Ca2Ti2SnO8 (space group C2/m) was studied in PBEsol, where its transverse speed of sound in a polycrystal equals 3.202 km/s and its elastic Debye temperature equals 458.4 K.
Within PET-MAD-S 1.6 (machine-learned potential), ZnGa₂Po₄ (space group Ama2) is found to have a transverse speed of sound in a polycrystal of 1.496 km/s and an elastic Debye temperature of 154.4 K.
Cd₃HgSeS₃ (space group Imm2) was studied in Stillinger-Weber (force field), where its transverse speed of sound in a polycrystal equals 2.434 km/s and its elastic Debye temperature equals 273.3 K.
Within r2SCAN, AlAu₃O₆ (space group P1̄) is found to have a transverse speed of sound in a polycrystal of 2.246 km/s and an elastic Debye temperature of 326.2 K.
Zr₂TiCo₃Cu₆ (space group Cmmm) was studied in EAM (force field) (remark: doubtful: it relaxed to a cell whose proportions differ from the given one's by over 8%), where its transverse speed of sound in a polycrystal equals 1.704 km/s and its elastic Debye temperature equals 242.8 K.
Within PET-OMat-S+D3(BJ) (machine-learned potential), CaSnS₂ (space group Fd3̄m) is found to have a transverse speed of sound in a polycrystal of 2.906 km/s and an elastic Debye temperature of 335.1 K.
Within PBEsol, MnCo₃ (space group P6₃/mmc) (remark: doubtful) is found to have a transverse speed of sound in a polycrystal of 3.766 km/s and an elastic Debye temperature of 574.1 K.
Pt₅Co₂Sn (space group I4/mmm) (same cell size and shape as Ni₅Co₂Sn) was studied in PBEsol, where its transverse speed of sound in a polycrystal equals 3.115 km/s and its elastic Debye temperature equals 463.5 K.